Simulation summary

r²SCAN+U run on BaYbCo4O7 [No. 9] finished: average Bader volume of Ba = 24.3 Å³, average Bader volume of Yb = 12.3 Å³, average Bader volume of Co = 10.5 Å³, average Bader volume of O = 13.7 Å³
DFT (r2SCAN) run on Pd2Pt2Cu [No. 71] finished: average Bader volume of Pd = 14.2 Å³, average Bader volume of Pt = 16.7 Å³, average Bader volume of Cu = 10.4 Å³
DFT (r2SCAN) run on Y4Pt3Cu [No. 6] finished: average Bader volume of Y = 15.8 Å³, average Bader volume of Pt = 30.1 Å³, average Bader volume of Cu = 22.6 Å³
DFT (r2SCAN) run on Mg2Ir3Ga2 [R-3m] finished: average Bader volume of Mg = 5.9 Å³, average Bader volume of Ir = 24.2 Å³, average Bader volume of Ga = 13.1 Å³